Q: What does DFT (PBEsol) give for Ag diffusion in bulk fcc Cu (remark: the same calculation in r2SCAN missed its lab check)?
A: The diffusion activation energy Q, including any defect formation is 1.92 eV.